crystal & space group & case & functional & volume [Å³/atom] \\
\hline
IrZn2 & P-62m, #189 & - & SG4 & 14 \\
InAl2As3 & Imm2, #44 & at 2 GPa & LDA & 23 \\